DFT results

inward migration of N at Si-terminated C49-TiSi2(021), axes a < c < b, the most weakly bound atom of an adsorbed layer of 9.8 N atoms/nm² (8 per cell), with the others left on the surface, from its most stable site on the surface to that up to 2.37 Å deep
functional: BEEF-vdW on rescaled rev-vdW-DF2 geometries
remark: not checked against measurements; the real surface would probably be partly covered by its own adatoms; the layer reconstructs the surface, and other reconstructions may be lower; metastable, as a structure with one of the layer's atoms under the surface lies lower; a lower route may have been missed; the highest saddle may be that of a move along the surface; not the effective barrier, as the route passes a lower minimum that would trap the atom
energy of the saddle point relative to the starting site (without zero-point energy): 0.45 eV

Ca interstitial in a-La2O3, total charge +2, sample mean over the set of cells
functional: PBEsol on r2SCAN geometries
remark: not checked against measurements; a learned potential made the glass; a lower path may be missing
barrier to migrate 10 Å from its lowest site: 4.05 eV

OH-saturated 4H-SiC(0001), each outermost Si carrying one OH, ordered monolayer of the aminosilane C15H36N2Si (O-H* + R-SiMe2(NMe2) → O-SiMe2R* + HNMe2, R = 11-aminoundecyl), packing density 2.44 molecules/nm², 1 per supercell
functional: r2SCAN+rVV10 on rev-vdW-DF2 geometries
remark: this kind of calculation missed its lab check; on the hexagonally stacked one of this polytype's two terraces; such changes were mostly too negative; the uncoated slab has two close forms, which differ in work function
change in work function on coating (the step in the vacuum level, with no band bending): 0.61 eV

cubic diamond (C), substitutional Te (Te_C), defect charge +1, spin magnetic moment 1 μ_B
functional: DFT (PBEsol)
remark: from a small supercell, whose images affect the defect strongly
distance from Te to C (the 2 nearest C): 1.89 Å
stretching force constant between Te and C (the 2 nearest C): 28.8 eV/Å²
distance from Te to C (the 3rd nearest C): 1.91 Å
stretching force constant between Te and C (the 3rd nearest C): 23.1 eV/Å²
distance from Te to C (the 4th nearest C): 1.92 Å
stretching force constant between Te and C (the 4th nearest C): 27.8 eV/Å²

six-coordinated surface site of GaF3(01-12), reaction Ga(NMe2)* + F* + HNMe2(g) → Ga(NMe2)2* + HF(g) at a top Ga atom (originally bonded to 6 F), 2.01 nm² supercell
functional: HSE06-D3(BJ)//r2SCAN+rVV10
remark: not checked against measurements; a state may be metastable
reaction energy of the ligand's uptake: 0.41 eV

GaP (F-43m), interstitial H at the P core of the Lomer edge dislocation, Burgers vector 1/2⟨110⟩, line along ⟨110⟩, glide plane (001), core structure: 5/7 ring, one defect per 15.4 Å of line
functional: r2SCAN meta-GGA
remark: not checked against measurements; the crystal between the cell's cores is strongly sheared
transition level above the bulk valence band (+1/-1, in the bulk): 1.03 eV

(101)-oriented alpha-cristobalite SiO2 with 4.9 Q3 Si-OH surface sites per nm², loss peak (mostly the O-H stretch of hydrogen-bonded OH2 bonded to Mg) in the infrared difference spectrum (after less before, reacting groups only, field normal to the surface, 20 cm-1 line width) of the step Mg-O-H* + HfCl4 → Mg-O-HfCl3* + HCl (earlier: MgCp2 binds at O-H and loses Cp as CpH, then H2O replaces the grafted group's Cp with OH, releasing CpH), 1.6 nm² surface cell
functional: r2SCAN+rVV10
remark: not checked against measurements; other bonds also changed, which the equation doesn't show; the product may have lower forms
infrared intensity lost (per cell, as that of one line of the same height): 200 km/mol

single Bi adatom on the Mo(211) surface
functional: transition-state theory on RPBE with r2SCAN+rVV10's prefactor
remark: the same calculation in r2SCAN+rVV10 missed its lab check on barriers; the prefactor is assumed, and may be tenfold off
rate per path of exchange with a surface atom (25 °C): 5.9e-15 s⁻¹
rate per path of exchange with a surface atom (100 °C): 1.1e-09 s⁻¹
rate per path of exchange with a surface atom (250 °C): 0.0012 s⁻¹
rate per path of exchange with a surface atom (400 °C): 2.7 s⁻¹

pristine (010) surface of β-Ga2O3, ordered monolayer of the sulfonic acid C8H18O3S (R-SO3H → RSO3* + H*, R = octyl, H* on a surface anion), packing density 1.46 molecules/nm², 1 per supercell
functional: rev-vdW-DF2
remark: not checked against measurements; the uncoated surface has a lower, rebuilt form
reaction energy per molecule (from the uncoated surface and the gas, negative if favourable): -4.12 eV
reaction energy per area (from the uncoated surface and the gas, negative if favourable): -6.0 eV/nm²

amorphous oxide with a metal composition of In:Ga:Zn = 1:4:1, 12 Zn atoms, quenched, defect-free, sample ID 5
functional: HSE06 on r2SCAN geometries
remark: such values missed their lab check; a learned potential made the glass
mean size of the quadrupole coupling C_Q of ⁶⁷Zn (over all): 24.3 MHz
mean size of the quadrupole coupling C_Q of ⁶⁷Zn (over the 7 bonded to 4 O): 27.0 MHz
mean size of the quadrupole coupling C_Q of ⁶⁷Zn (over the 5 bonded to 5 O): 20.4 MHz

Pd4 adsorbed on single-layer 1T-SnS2, most stable flat-lying geometry
functional: r2SCAN+rVV10
remark: the flat form isn't level
shortest Pd-Pd distance within the cluster: 2.70 Å
shortest distance to a surface S atom: 2.29 Å
net Bader charge on the cluster: 0.43 e
net Hirshfeld spin moment on the cluster: 0.0 μB
adhesion energy against the free cluster frozen in this shape (positive if bound): 9.68 eV

pristine (-111) facet of m-HfO2, C atom (in CH3S; bonded to 3 H and S) of reacted MeSH (split into CH3S (on Hf) and H (on O)), surface coverage 0.76 nm⁻²
functional: r2SCAN ΔSCF on r2SCAN+rVV10 geometries
remark: its lab check passed, but had no case like this; other products may be lower
core-level C 1s binding energy (from the vacuum level of the adsorbate-free surface, calibrated to one measured line): 290.15 eV